DFT results

| Compound | Symmetry | System | Method | Remark | Result |
|---|---|---|---|---|---|
| low-density a-InGaZnO$_{4}$ (ρ = 4.75 g/cm³) | - | O atom (of those within 4 Å) whose 1s level changes most at an O vacancy holding one H (charge -1; with two electrons trapped on metals) | HSE06 ΔSCF on r²SCAN geometries | not checked against measurements; a learned potential made the glass; without the cell's charged background, about 0.2 eV higher per unit of positive charge; some sites may ionize in a larger cell; some sites aren't minima in HSE06; some sites include a lasting rearrangement of the glass; most sites are probably less stable than at charge +1 | mean O 1s core-level binding-energy shift over 24 sites (relative to the O mean in the defect-free film) -0.70 eV; O 1s chemical shift with respect to the average O 1s binding energy in the defect-free film, lowest of 24 sites -1.50 eV; XPS binding-energy shift of O 1s from the oxygen average in the defect-free film (highest value among 24 sites) 0.22 eV; site-averaged oxygen 1s core-electron binding energy shift (ΔCEBE) for the 3 sites bonded to 1 gallium and 2 zinc atoms, relative to the oxygen mean in the defect-free film -0.60 eV; site-averaged oxygen 1s core-electron binding energy shift (ΔCEBE) for the 3 sites bonded to 2 indium and 1 zinc atoms, relative to the oxygen mean in the defect-free film -1.38 eV; O 1s XPS binding-energy shift from the element's average in the defect-free film (mean over the 6 sites with a bonding environment of 1 In, 1 Ga and 1 Zn) -0.67 eV |
| amorphous 4:1:1 indium-gallium-zinc oxide | - | O atom (of a hydroxyl; neighbours In at 2.22 Å (which has 6 O), In at 2.28 Å (5 O), In at 2.30 Å (5 O); H at 1.007 Å; 1.01 Å from the defect) at interstitial H (charge +1; as a hydroxyl; nearest metals In at 2.7 Å, Ga at 2.7 Å, In at 2.7 Å, In at 2.8 Å and In at 2.9 Å) | HSE06 ΔSCF on r²SCAN geometries | a learned potential made the glass; without the cell's charged background, about 0.2 eV higher per unit of positive charge | XPS chemical shift ΔE$_{b}$ of the O 1s level relative to its mean in the defect-free film 1.87 eV |
| amorphous 2:1:1 indium-gallium-zinc oxide | - | O atom (of a hydroxyl; neighbours Zn at 1.91 Å (which has 4 O), Zn at 2.00 Å (3 O); H at 0.979 Å; 0.98 Å from the defect) at interstitial H (charge -1; as a hydroxyl; nearest metals Zn at 2.5 Å, Zn at 2.6 Å, In at 2.6 Å, In at 2.8 Å and Ga at 2.8 Å) | HSE06 ΔSCF on r²SCAN geometries | a learned potential made the glass; metals trap two of the electrons, and in HSE06 such forms are almost never as stable as charge +1; includes a lasting rearrangement of the glass; without the cell's charged background, about 0.2 eV higher per unit of positive charge | XPS chemical shift ΔE$_{b}$ of the O 1s level relative to its mean in the defect-free film 0.07 eV |
| α-quartz SiO$_{2}$ | P3$_{2}$21, trigonal | Sn-on-Si substitution adjacent to a Mg-on-Si substitution, charge -2, atom: O with 1 Sn at 1.87 Å and 1 Mg at 1.93 Å, 1.9 Å from the defect | PBEsol ΔSCF on r²SCAN geometries | such values missed their lab check | O 1s core-level shift (CLS) referenced to the ideal bulk crystal -4.26 eV |